Simulation summary

Q: What does MACE-MPA-0 (machine-learned potential) give for a two-dimensional (2D) nanosheet of PtS8Sn2V (P2) (1 layer) (remark: doubtful: it includes the strain energy of another functional's geometry)?
A: The heat of formation is -0.44 eV/atom.